Simulation summary

Crystal  Symmetry  Functional  Shear elastic modulus [GPa]  Young's modulus E [GPa]
SbTe5  P2/m, monoclinic  r²SCAN+rVV10  9  24
Pd3Sn2As  Cmc2_1, orthorhombic  r2SCAN meta-GGA  35  95
orthorhombic bismuth tantalate  -  r2SCAN meta-GGA  49  126
Sr7Sn(BO3)6  R-3, rhombohedral  r2SCAN meta-GGA  40  100